Crystal, Functional, Remark, ΔE‡ from the separately adsorbed reactants [eV]
CH3C(CH)O + O → CH3C(C)O + OH reaction with all species adsorbed on Mo(110), rev-vdW-DF2, this method missed its lab check, 1.26
CH3C(CH2)CC(CH2)CH3 + O → CH3C(CH)CC(CH2)CH3 + OH reaction with all species adsorbed on Ru(10-11), optB88-vdW//rev-vdW-DF2, the same calculation in rev-vdW-DF2 missed its lab check, 1.18